DFT results

PBE+D3 gives a 2D sheet of BiSbSTe₂ (R3m) (number of layers: 1) (remark: doubtful) a VBM depth below vacuum of 4.9 eV.